Simulation summary

compound & symmetry & method & atomic volume [Å^3/atom] \\
\hline
MnBe$_{6}$C$_{2}$N$_{2}$ & R-3m & DFT-r2SCAN & 7.3 \\